Simulation summary

aluminum nitride (space group P63mc, hexagonal), ordered alloy with Ga substituting for 1 of 4 Al atoms, wurtzite-type, uncharged Al3GaN4 cell in space group P3m1 with full (0001) monolayers of Ga, [0001] tensile loading with all other stresses relaxed to zero / RPBE / true stress in tension at 1% strain 3.21 GPa / true stress in tension at 2.5% strain 8.04 GPa / true stress in tension at 5% strain 15.9 GPa / true stress in tension at 7.5% strain 22.9 GPa / true stress in tension at 10% strain 28.6 GPa / true stress in tension at 12.5% strain 32.0 GPa
carbon (space group P63/mmc, hexagonal), graphite-type structure, uniaxial tension along [0001], all other stress components relaxed / optB88-vdW / true stress in tension at 20% strain 2.33 GPa / true stress in tension at 22.5% strain 2.25 GPa / true stress in tension at 25% strain 2.17 GPa